Within HSE06 on r2SCAN geometries, a Zn atom (bonded to 5 O; 3.96 Å from the defect) at interstitial H (charge -1; as H on metal; nearest metals Ga at 1.8 Å, In at 2.0 Å, In at 2.7 Å, In at 3.0 Å and Ga at 3.0 Å) in amorphous In-Ga-Zn oxide (In:Ga:Zn = 2:2:1) (remark: such values missed their lab check; a learned potential made the glass; usually not the lowest form at this charge; the sign means little, as η is near 1) is found to have a zinc-67 quadrupolar coupling C_Q of -10.0 MHz.